{"compound": "Σ7 (321)[1̄11] symmetric tilt boundary in fcc Al doped substitutionally with Ga", "system": "one Ga atom per 0.30 nm² of boundary, pulled along its normal at 0 K with the lateral lattice held, 52-site bicrystal 4.9 Å across at its narrowest with boundaries 14 Å apart", "method": "DFT (r2SCAN)", "remark": "a rearranged structure's, as its atoms slid first", "average lateral stress at the peak of the normal stress, tension taken as positive [GPa]": 6.3, "boundary-plane shear stress at maximum normal stress [GPa]": 0.0}
{"compound": "interstitial N at the Σ5 (310)[001] symmetric tilt grain boundary in fcc Cu", "system": "one N atom per 0.20 nm² of boundary, pulled along its normal at 0 K with the lateral lattice held, 40-site bicrystal 3.6 Å across at its narrowest with boundaries 12 Å apart", "method": "DFT (r2SCAN)", "average lateral stress at the peak of the normal stress, tension taken as positive [GPa]": 8.6, "boundary-plane shear stress at maximum normal stress [GPa]": 0.0}